DFT results

Compound & Symmetry & Functional & Shifted branch-point energy relative to the conduction band minimum [eV] \\
\hline
Hg4Al6Te13 & I-43m & derived from HSE06 and from an estimate of the branch point (r2SCAN+rVV10) & 0.30 \\
HgCdS2 & I-42d & derived from HSE06 and from an estimate of the branch point (r2SCAN+rVV10) & 0.14 \\